DFT results

Formula  System  Theory  Remark  Reaction enthalpy at 298 K [eV]
reaction Ru(acac)2(CO)2(g) + 3 AlH3(N(CH3)3)(g) → Ru(s) + 3 AlH2(acac)(g) + 3/2 N(CH3)3(g) + 3/2 HCN(g) + 4 H2(g)  acac: acetylacetonate  ωB97M-V with measured sublimation enthalpies  this method missed its lab check  -1.92